First-principles data

Calculations on the etch step (*Si)2(*SiF)Si• + SF6(g) → (*Si)2(*SiF)SiF + SF5(g) (the dangling bond taking F from SF6) on Si(100)-(2×1), with one F on each dimer atom (1.18 nm² cell) with r2SCAN+rVV10 (remark: not checked against measurements) yield an adsorption energy before reaction (negative if bound) of -0.31 eV and a reaction energy (from the separated reactants to the separated products) of -1.35 eV.